First-principles data

Calculations on the band of the bend of GeH bonded to four Ge (2 modes per cell) at the reacting site after the step GeH3* → GeH* + H2(g) (at two bonded surface atoms (Ge-GeH3 and Ge-H)) on Ge(110) surface with all other sites capped by H (1.4 nm² per periodic cell) with rev-vdW-DF2 (remark: the product may have lower forms) yield an intensity-weighted band centre (harmonic) of 536 cm-1.
Calculations on substitutional indium on the magnesium site (In_Mg) in magnesium oxide (charge state +1, free-carrier scattering neglected) with PBEsol (partly with r²SCAN force constants) + T-matrix and Boltzmann transport (remark: the same calculation in r2SCAN missed its lab check on dopants that give free carriers; the defect's scattering is probably a little low) yield a κph (T = 300 K, n_def = 1 × 10¹⁷ cm⁻³) of 54.2 W m⁻¹ K⁻¹, a lattice thermal conductivity (LTC) with 1 × 10^18 defects/cm^3 at room temperature of 53.9 W m⁻¹ K⁻¹, a lattice heat conductivity for 1 × 10¹⁹ defects per cubic centimeter at room temperature of 51.7 W m⁻¹ K⁻¹, a lattice heat conductivity for 1 × 10²⁰ defects per cubic centimetre at room temperature of 40.6 W m⁻¹ K⁻¹ and a κ_lat(300 K) at a defect concentration of 1×10²¹ cm⁻³ of 18.8 W m⁻¹ K⁻¹.
Calculations on the reaction CH3OH* → CH2OH* + H* on Rh(111) precovered with 3.0 CH2CHCH2 per nm² (1.01 nm² cell) with rev-vdW-DF2 (remark: not checked against measurements) yield a reaction energy with each species adsorbed separately of -0.07 eV.
Calculations on the Mo(CO)* ⟶ Mo* + CO* dissociation on the Si-terminated (110) facet of Mo5Si3 with r²SCAN+rVV10//rev-vdW-DF2 (remark: the same calculation in rev-vdW-DF2 missed its lab check) yield an activation energy (Ea) relative to the adsorbed reactant state of 1.61 eV.
With scalar-relativistic r²SCAN, we obtain for an isolated neutral Fe–Kr atom pair (lowest-energy spin-unrestricted solution found) a N↑ − N↓ at 1.2 Å separation of 2, a N↑ − N↓ at 1.3 Å separation of 2, a N↑ − N↓ at 1.4 Å separation of 2, a N↑ − N↓ at 1.5 Å separation of 2, a N↑ − N↓ at 1.6 Å separation of 2 and a N↑ − N↓ at 1.8 Å separation of 4.
Calculations on Hf(OEt)4 adsorbed on TiN(111), with a full layer of O in the places of the next N, and H on one O in three (coverage 0.62 per nm², reacted: HfC8H22O4 (with H2 from the surface, on O)) with rev-vdW-DF2 (remark: not checked against measurements; an idealized termination; counts from the monomer, though the vapour can be largely dimers; other products may be lower) yield an adsorption energy of the reacted state relative to the gas-phase molecule (negative if exothermic) of -2.33 eV.
Calculations on substitutional titanium on the zirconium site (Ti_Zr) in monoclinic zirconia (charge +2, spin 1, about C1 symmetry, nucleus: Ti with 7 O at 1.89 to 2.17 Å, part of the defect, 2.11 Å from the atom with the most spin) with r²SCAN on HSE06 geometries (remark: not checked against measurements; a lower, rearranged state exists) yield a quadrupole coupling constant eQV_zz/h for titanium-47 of -21.0 MHz.
With DD-PBE0, we obtain for interstitial O in amorphous In-Ga-Zn oxide (In:Ga:Zn = 1:2:1) (at a site where it rests at charge 0 as a peroxide ion, with O bonded to Zn at 2.08 Å, Ga at 2.17 Å, In at 2.22 Å, and O bonded to Ga at 2.12 Å, In at 2.18 Å) (remark: a learned potential made the glass; not checked against measurements, and a related check on crystals missed; a single hole may be bound too weakly; one site in one model; a lower form of another sort isn't counted) a U_eff of -1.23 eV.
Calculations on the reaction Ru(EtCp)2* → Ru(EtCp)* + (EtCp)* on Ru(0001) precovered with 1.3 (EtCp) per nm² (slab cell with a surface area of 1.59 nm²) with RPBE//rev-vdW-DF2 (remark: DFT didn't follow the whole path; the reactant is unbound in this method, so this means little) yield an activation energy (Ea) relative to the adsorbed reactant state of 1.54 eV.
With LAK on r²SCAN geometries, we obtain for an O atom (bonded to 1 In, 2 Ga and 1 Zn; 2.78 Å from the defect) at an O vacancy holding two H (charge +2; as one H on metal and a hydroxyl; the missing O was bonded to 2 Ga and 1 Zn; nearest metals Ga at 1.8 Å, Ga at 1.9 Å, Zn at 2.5 Å, Zn at 3.9 Å and Ga at 3.9 Å) in non-crystalline InGaZnO4 (remark: such values missed their lab check; a learned potential made the glass) a C_Q (e²qQ/h) of ¹⁷O of 3.43 MHz.
Calculations on the reaction chain-C6* → CCCCC* + C* on Al/Co-terminated CoAl(110) (chain-C6: a chain of bare carbon atoms) with harmonic transition-state theory on RPBE//rev-vdW-DF2 yield a base-10 logarithm of the forward reaction rate constant in s⁻¹ at 200 °C of -6.3, a base-10 logarithm of the forward reaction rate constant in s⁻¹ at 300 °C of -3.1, a base-10 logarithm of the forward reaction rate constant in s⁻¹ at 400 °C of -0.8 and a log10 of the backward rate constant in site⁻¹ s⁻¹ at 300 °C and unit coverages of 1.5.
Calculations on an isolated neutral Y–Te atom pair (most stable electronic state found, E = 0 for the dissociated atoms) with scalar-relativistic LDA (remark: not checked against measurements) yield a V(r = 2.4 Å) of -4.719 eV.
Calculations on one NO molecule in a-SiOCN containing 11 at.% H (Si40O40N18C10H14 cell) (at one cell's bottleneck, in a ring of 8 Si, 1 C, 2 N and 5 O atoms, centred 2.2 Å from the nearest atom of the undisturbed glass, closest contact O to H 2.24 Å) with r²SCAN on r²SCAN+rVV10 geometries (remark: not checked against measurements; the glass is a bond-switching model; the search can miss sites where the gas takes an electron or reacts; the top is approximate, as no saddle converged) yield an energy barrier for permeation from the gas phase to the highest saddle point on the most favourable path through the glass of 0.27 eV and an ETS − E_min for diffusion (TS: highest point of the easiest path through the glass, min: lowest-energy site) of 0.38 eV.
With r²SCAN+rVV10, we obtain for wurtzite AlN containing 33.3 at.% lanthanum relative to total cations ((0001) film with εxx = εyy = -2% in the film plane, one Al32La16N48 SQS supercell, all dipoles reversed together via the layered hexagonal structure) (remark: not checked against measurements) an energy of the polarization-reversed state with respect to the starting state, for a fixed dopant arrangement of 52.4 meV per formula unit and a Ps along c (ΔP/2) of 122.0 μC/cm2.
Calculations on H interstitial in amorphous In-Ga-Zn-O (In:Ga:Zn = 2:2:1) (model 4 (168 atoms/cell)) with DD-PBE0 (remark: a learned potential made the glass; not checked against measurements) yield an E_CBM − ε(+1/-1) for the lowest-energy site at each q (hydride only at q = -1) of -0.22 eV and a CTL (+1/-1) depth from the CBM, most stable site at each charge of 0.33 eV.
With ωB97M-V//r²SCAN+rVV10, we obtain for AlCl3 adsorbed on amorphous Ta2O5 with 4.7 OH per nm² (coverage 0.79 per nm², intact) (remark: not checked against measurements; partly dissociated, with a bond stretched by over 18%; one small patch, and a learned potential made the glass; the surface is metastable, as it has a lower form) an adsorption energy referenced to half a gas-phase Al2Cl6 molecule of -1.99 eV.
Calculations on C2H4 on Si(100)-(2×1) bearing a NH2–H pair on every dimer in the same-side (non-alternating) arrangement along the row (not dissociated, surface concentration 0.85E14 cm-2) with ωB97M-V//r²SCAN+rVV10 (remark: not checked against measurements; at best metastable, as a reacted form is lower in r2SCAN+rVV10) yield an energy of adsorption, negative when adsorption is favorable of -0.22 eV.
With DD-RSH-CAM, we obtain for Cr on Al's site in alpha-Al2O3 (space group R-3c) a nearest-neighbour distance dNN of Cr (neighbour: O), charge -1 of 1.98 Å, a Cr off-site displacement, q = -1 of 0.08 Å, a nearest-neighbour distance dNN of Cr (neighbour: O), charge -2 of 2.01 Å and a Cr off-site displacement, q = -2 of 0.49 Å.
Calculations on O trapped at a vacancy of Si in RuSi (space group Pm-3m) (O next to 1 Si, including the vacancy's formation, O taken from O2 gas, removed Si referred to the pure element) with r²SCAN+rVV10 on rescaled r²SCAN geometries (remark: not checked against measurements) yield a solution energy E_sol excluding zero-point energy of 0.90 eV and an energy of dissolution (r2SCAN ZPVE included) of 0.94 eV.
With harmonic transition-state theory on r²SCAN+rVV10//rev-vdW-DF2, we obtain for IrH(PF3)4 dissociation into IrH(PF3)3 and PF3 on the Si-terminated (011) surface of IrSi (lattice axes b < a < c) (remark: the same calculation in rev-vdW-DF2 missed its lab check on barriers; no saddle, as the path falls straight to the products) a base-10 logarithm of the forward reaction rate constant in s⁻¹ at 200 °C of 9.3, a base-10 logarithm of the forward reaction rate constant in s⁻¹ at 300 °C of 9.9, a base-10 logarithm of the forward reaction rate constant in s⁻¹ at 400 °C of 10.4, a log10 of the backward rate constant in site⁻¹ s⁻¹ at 300 °C and unit coverages of -10.4 and a reactive sticking coefficient at 300 °C (log10) of 0.0.
With transition-state theory on rev-vdW-DF2//r²SCAN+rVV10, we obtain for the reaction Hf(NMe2)4 → C8H23HfN4* + H* (by C-H scission; Hf(NMe2)4 = tetrakis(dimethylamido)hafnium) at a full inhibitor layer of 2,2,6,6-tetramethyl-3,5-heptanedione (enol) (bound by Hthd → C11H19O2* + ½ H2; 1.3 per nm²) on clean W(110) surface (1.48 nm² supercell, gas pressure 10 Pa) (remark: not checked against measurements; other bonds change too; with estimated vibrations) a log10 kr (reverse reaction, kr in s⁻¹) at 250 °C of 5.2.
Calculations on the reaction O-SiMe3* + SiH2Cl2 → O-SiH2Cl* + SiMe3Cl (inhibitor's displacement; following O-H* + SiMe3(NMe2) → O-SiMe3* + HNMe2; the grafted Si is bonded to one O of the surface) on α-cristobalite SiO2(101) with 4.9 single silanols per nm² (1.63 nm² cell) with ωB97M-V//r²SCAN+rVV10 with a CCSD(T) cluster correction (remark: not checked against measurements) yield an activation energy from the adsorbed state of 2.43 eV, an ETS − E(separated reactants) of 1.97 eV and a max(Ej − Ei) over all states i and later states j of the reaction path, including the desorbed state of 2.43 eV.
With scalar-relativistic CCSD(T), we obtain for an isolated neutral Ne–Sb atom pair (lowest-energy state found, classical scattering from the repulsive branch, as a function of c.m. collision energy) (remark: not checked against measurements) a momentum transfer cross-section σmt at a collision energy of 100 eV of 3.46 Å², a momentum transfer cross-section σmt at a collision energy of 300 eV of 2.10 Å², a momentum transfer cross-section σmt at a collision energy of 1000 eV of 1.02 Å² and a momentum transfer cross-section σmt at a collision energy of 3000 eV of 0.478 Å².
With r²SCAN ΔSCF on HSE06 geometries, we obtain for an N atom (bonded to 3 Si at 1.67 to 1.84 Å; 1.8 Å from the defect's centre; 1.8 Å into the amorphous Si3N4 from the interface) at a Si dangling bond (backed by two N and one O) (charge 0; spin moment 1 μB; 0.7 Å into the amorphous Si3N4 from the interface) in a stack of SiO2/Si3N4 stack (remark: atoms' shifts narrowly missed their lab check; one small model of the interface; the mean of any spin-split line) a N 1s XPS peak shift toward higher binding energy from the average position inside the amorphous Si3N4 before the defect is introduced of 0.13 eV.